Computed values

We ran rev-vdW-DF2 on atomic F adsorbed on Al-terminated RuAl(100) precovered with 11.2 F per nm² (1.07 nm² cell) (remark: the surface itself rearranges; the layer rearranges into a higher form than its reference, and a lower one may exist) and found that its nearest-neighbour F_ads–Al_surf distance is 1.86 Å.